Compound	Symmetry	Case	Method	Remark	Result
Hf5Mo intermetallic	Cmmm	-	HISS	without LO-TO splitting	top optical phonon 216 cm⁻¹
Sr4GeSeI2	P2/m	at the lattice parameters of Sr4GeTeI2	AM05	-	calculated smallest direct gap 0.307 eV